First-principles data

Formula; System; Method; Remark; Polarization induced by 1 MV/cm (normal to the film, in the softer sense) [μC/cm²]; Energy density stored at 1 MV/cm (normal to the film, in the softer sense) [J/cm³]
perovskite SrTiO3 with 1 Sr replaced by Ba in a supercell of 4 formula units; (110) film at -2% biaxial strain, space group Pmm2, pseudocubic axes a ≤ b, single domain at 0 K and fixed strain; r2SCAN+rVV10 with PBEsol's Born charges and ε∞; "this method missed its lab check; functionals disagree on how polar it is; for one orientation of the dopants; seems to include a switch that may be irreversible; the cell is polar, so this may be a frozen ferroelectric's response; its symmetry isn't settled; r2SCAN+rVV10 missed a lab check of how strain shifts anatase's soft mode; omits the quantum motion that keeps real SrTiO3 non-polar"; 51.39; 3.44
perovskite (SrTiO3)_4 containing 1 Sr-site La and 1 Ti-site Al; lowest arrangement found, (001) film clamped to the lattice of SrVO3, space group P2, pseudocubic axes a ≤ b, single domain at 0 K and fixed strain; GGA-PBEsol; "the same calculation in r2SCAN+rVV10 missed its lab check; for one orientation of the dopants; r2SCAN+rVV10 missed a lab check of how strain shifts anatase's soft mode; omits the quantum motion that keeps real SrTiO3 non-polar"; 6.61; 3.22
TiO2:Al,Ta (rutile, 1 Al_Ti + 1 Ta_Ti in 8 f.u.); lowest-energy configuration found, (101) film epitaxially strained to IrO2, space group P1, ideal rutile axes, single domain at 0 K and constant strain; LDA; "the same calculation in r2SCAN+rVV10 missed its lab check; for one orientation of the dopants; r2SCAN+rVV10 missed a lab check of how strain shifts anatase's soft mode; undoped rutile TiO2 comes out much too soft"; 9.50; 4.82
perovskite SrTiO3 with 4 Sr replaced by Ba in a supercell of 8 formula units; one quasi-random cell, (001) film at 0% biaxial strain, space group Cc, pseudocubic axes a ≤ b, single domain at 0 K and fixed strain; GGA-PBEsol; "the same calculation in r2SCAN+rVV10 missed its lab check; for one orientation of the dopants; seems to include a switch that may be irreversible; the cell is polar, so this may be a frozen ferroelectric's response; r2SCAN+rVV10 missed a lab check of how strain shifts anatase's soft mode; omits the quantum motion that keeps real SrTiO3 non-polar"; 43.01; 3.55